- P21/c-phase Hf0.5Zr0.5O2 doped with aluminum (6.25% of cations), with oxygen vacancies on 1.56% of oxygen sites for charge compensation and on another 3.12% without compensation, σ = 0, single SQS configuration, Hf15Zr15Al2O61: PBEsol (remark: not checked against measurements) shortest pseudocubic lattice parameter 5.094 Å, intermediate pseudo-cubic cell parameter 5.155 Å, longest pseudocubic lattice parameter 5.258 Å
- diamond (C), interstitial H atom (H_i), spin magnetic moments of 1 and 0 μB in charge states 0 and -1, respectively: DD-r2SCAN + one-dimensional multiphonon theory with HSE06 coupling (remark: other routes probably dominate; such values missed their lab check badly, and real capture can be far faster) σn (direct multiphonon, 300 K, q = 0) 1.2e-22 cm²
- amorphous InGaZnO4 (cooled at 270 K/ps), Ga atom (bonded to 5 O; 3.83 Å from the defect) at an O vacancy (charge 0; the missing O was bonded to 1 In, 2 Ga and 1 Zn; nearest metals In at 1.2 Å, Ga at 1.7 Å, Ga at 2.3 Å, Zn at 2.6 Å and In at 3.6 Å): LAK on r2SCAN geometries (remark: such values missed their lab check; a learned potential made the glass) ⁷¹Ga C_Q 15.1 MHz
- organosilica glass (SiCOH) with Si:CH3 = 3:1 (model composition Si30C10O55H30), reaction Si-O + H2 → Si-H + H-O of one molecule with one Si-O bond, pre-reaction complex at a representative 1.61 Å Si–O bond, attacked Si coordinated by 4 O, leaving O by 2 Si at 142° to that bond: r2SCAN+rVV10 (remark: the glass is a bond-switching model) net Bader charge of the silicon atom under attack 3.27 e, leaving O Bader charge -1.64 e, Bader charge of the molecule's attacking hydrogen 0.00 e, Bader charge on the transferred H atom 0.00 e
- Sb⁻ formation from gaseous Sb(SiH3) by electron attachment with loss of neutral SiH3: ωB97M-V//ωB97X-D3(BJ) (remark: not checked against measurements) thermochemical threshold Eth(0 K) 1.18 eV
- orthorhombic In2NiY [Cmcm], r2SCAN-relaxed structure, a < c < b: PBEsol + Boltzmann transport with a constant relaxation time (remark: the same calculation in r2SCAN missed its lab check on Hall coefficients for a constant mean free path) ordinary RH at 295 K (H ∥ a, low-field limit, negative if electron-like) 1.59 ×10⁻¹⁰ m³/C, initial slope dρ_H/dB of the ordinary Hall resistivity for B ∥ b at 295 K (negative if electron-like) 2.08 ×10⁻¹⁰ m³/C, low-field ordinary RH (295 K, H ∥ c) 4.49 ×10⁻¹⁰ m³/C, direction-averaged ordinary low-field Hall coefficient RH at 295 K (negative for electrons) 2.72 ×10⁻¹⁰ m³/C
- CH2CH* → CH2C* + H* on W(110): optB88-vdW//rev-vdW-DF2 (remark: the same calculation in rev-vdW-DF2 missed its lab check) forward activation barrier from the adsorbed reactant 0.66 eV
- Hf0.5Zr0.5O2 in the tetragonal P42/nmc structure with Gd replacing 6.25% of the cations and F replacing 3.12% of the anions, σ = 0, single SQS configuration, Hf15Zr15Gd2O62F2: r2SCAN (remark: not checked against measurements; the tetragonal cell has distorted in this method) shortest pseudocubic lattice parameter 5.114 Å, intermediate pseudo-cubic cell parameter 5.122 Å, longest pseudocubic lattice parameter 5.229 Å
- wurtzite-type AlN with magnesium substituted on 8.33% and silicon on 8.33% of the cation sites, (0001) thin film under +1% biaxial strain, one quasirandom Al40Mg4Si4N48 supercell: r2SCAN (remark: not checked against measurements) vL along c at constant D 10.70 km/s
- Al2O3 (amorphous, 7.2 surface F per nm²), intact adsorbed NF3, 0.90 nm⁻² coverage: r2SCAN on r2SCAN+rVV10 geometries (remark: one small patch, and a learned potential made the glass; the surface is metastable, as it has a lower form; partly dissociated, with a bond stretched by over 18%; at best metastable, as a reacted form is lower) change in vacuum level on adsorption (after minus before) -0.66 eV
- a-InGaZnO (In:Ga:Zn = 5:1:6), O atom (bonded to 2 In, 1 Ga and 1 Zn; 2.56 Å from the defect) at an O vacancy holding one H (charge +1; as H on metal; the missing O was bonded to 1 In, 1 Ga and 2 Zn; nearest metals Ga at 1.8 Å, Zn at 2.0 Å, In at 2.1 Å, Zn at 2.7 Å and Zn at 3.0 Å): r2SCAN (remark: not checked against measurements; a learned potential made the glass; without the cell's charged background, about 0.2 eV higher per unit of positive charge; with the core hole its sign may differ) initial-state contribution to the O 1s binding energy shift from the average over O atoms in the defect-free film 0.41 eV, O 1s binding energy shift in the initial-state approximation, relative to the same atom without the defect 0.35 eV
- the gas-phase ion-pair formation e⁻ + AlCl3(PH3) → AlCl2(PH3)⁺ + Cl⁻ + e⁻: ωB97M-V//ωB97X-D3(BJ) (remark: not checked against measurements) thermochemical threshold Eth(0 K) 7.88 eV